Computed values

| Compound | Symmetry | Theory | Wavenumber of the lowest-lying optical phonon at the Brillouin zone centre (negative if imaginary) [cm-1] |
|---|---|---|---|
| tetragonal Cr5W3 | P4/mmm, tetragonal | HSE06 | 72.01 |